DFT results

We ran r2SCAN on orthorhombic Y2Zn5Al3 [#72] and found that its bulk modulus is 85 GPa.
We ran r2SCAN on orthorhombic rubidium stannate [#63] and found that its bulk modulus is 51 GPa.
We ran r2SCAN on KCuO2 [Cmcm] and found that its bulk modulus is 41 GPa.
We ran r2SCAN+U on monoclinic PbFe2(AsO4)2(OH)2 [#9] and found that its bulk modulus is 98 GPa.
We ran r2SCAN on rhombohedral Hf2Rh3In2 [#166] and found that its bulk modulus is 148 GPa.
We ran r2SCAN+rVV10 on cubic LaY3O6 [#206] and found that its bulk modulus is 146 GPa.
We ran r2SCAN+rVV10 on AgCd2GaTe2S2 [Fmm2] and found that its bulk modulus is 52 GPa.
When cubic V4W3Al [#229] is calculated with r2SCAN, the bulk modulus is 236 GPa.
We ran r2SCAN+U on ScV3O9 [C2/c] and found that its bulk modulus is 34 GPa.
We ran r2SCAN on tetragonal Hf2ZrSi2 [#127] and found that its bulk modulus is 145 GPa.
We ran r2SCAN on LiAg7 [P4/mmm] and found that its bulk modulus is 88 GPa.
When tetragonal RbRu2S2 [#139] is calculated with r2SCAN+rVV10, the bulk modulus is 74 GPa.